- bare copper(111), reaction [C5H7N2]* + Ru(tmm)(CO)3 → [C5H7N2]Ru(tmm)(CO)2* + CO (Ru(tmm)(CO)3 = tricarbonyl(trimethylenemethane)ruthenium) at a full inhibitor layer of 1,3-dimethylimidazol-2-ylidene (bound by IMe → C5H7N2* + ½ H2; 3.4 per nm²), less one molecule per cell,, 1.48 nm² supercell, gas pressure 10 Pa: transition-state theory on r2SCAN+rVV10 (remark: not checked against measurements; from a constrained structure, not a true saddle; with estimated vibrations) log₁₀ of the Arrhenius prefactor for the surface reaction starting from the adsorbed state, in s⁻¹, at 250 °C 12.6, log k (base 10, k in s⁻¹) for the surface reaction from the adsorbed state at 250 °C -18.1
- a-HfO<sub>2</sub> (6.7 OH/nm²), reaction MoCl5 → MoCl4* + Cl* at a full inhibitor layer of acetylacetone (enol) (bound by Hacac + OH* → C5H7O2* + H2O; 3.3 per nm²), 1.19 nm² supercell, gas pressure 10 Pa: transition-state theory on r2SCAN+rVV10 (remark: not checked against measurements; an electron may have moved between the precursor and the surface; from a constrained structure, not a true saddle; one patch of a glass that a learned potential made; the adsorbed precursor is ionized, so this holds only at about one per cell; the top may be a constrained point on the way into the layer; the top of the way in, as none of the reaction's own was located; with estimated vibrations) log₁₀ of the Arrhenius prefactor for the surface reaction starting from the adsorbed state, in s⁻¹, at 400 °C 10.5, log k (base 10, k in s⁻¹) for the surface reaction from the adsorbed state at 400 °C -4.9
- bare W(110), reaction ZrCp(NMe2)3 → Zr(C5H5)(NMe2)2* + NMe2* (ZrCp(NMe2)3 = (cyclopentadienyl)tris(dimethylamido)zirconium) at a full inhibitor layer of butanethiol (bound by BuSH → C4H9S* + ½ H2; 6.1 per nm²), less one molecule per cell,, 1.48 nm² cell, gas at 10 Pa: transition-state theory on r2SCAN+rVV10 (remark: not checked against measurements; a surface atom is drawn up, over an unknown barrier; from a constrained structure, not a true saddle; the reference layer relaxed to a lower form; with estimated vibrations) log₁₀ of the Arrhenius prefactor for the surface reaction starting from the adsorbed state, in s⁻¹, at 250 °C 8.5, log k (base 10, k in s⁻¹) for the surface reaction from the adsorbed state at 250 °C -51.0
- pristine TiN(100), reaction RuCpEt(CO)2 → Ru(C5H5)Et(CO)* + CO* (RuCpEt(CO)2 = dicarbonyl(cyclopentadienyl)(ethyl)ruthenium) at a full inhibitor layer of bis(dimethylamino)dimethylsilane (bound by SiMe2(NMe2)2 → SiC4H12N* + C2H6N*; 1.1 per nm²), 1.78 nm² supercell, gas pressure 10 Pa: transition-state theory on r2SCAN+rVV10 (remark: not checked against measurements; from a constrained structure, not a true saddle; its electronic state is in doubt; with estimated vibrations) log₁₀ of the Arrhenius prefactor for the surface reaction starting from the adsorbed state, in s⁻¹, at 250 °C 13.1, log k (base 10, k in s⁻¹) for the surface reaction from the adsorbed state at 250 °C 0.9
- bare ruthenium(0001), reaction TiCl4 → TiCl3* + Cl* at a full inhibitor layer of bis(dimethylamino)dimethylsilane (bound by SiMe2(NMe2)2 → SiC6H17N2* + ½ H2; 1.9 per nm²), 1.57 nm² supercell, gas pressure 10 Pa: transition-state theory on r2SCAN+rVV10 (remark: not checked against measurements; from a constrained structure, not a true saddle; the adsorbed precursor is ionized, so this holds only at about one per cell; the inhibitors move aside, over an unknown barrier; the rate leaves out the wait in a deeper state, so may be far too fast; the top may be a constrained point on the way into the layer; with estimated vibrations) log₁₀ of the Arrhenius prefactor for the surface reaction starting from the adsorbed state, in s⁻¹, at 250 °C 12.1, log k (base 10, k in s⁻¹) for the surface reaction from the adsorbed state at 250 °C 11.9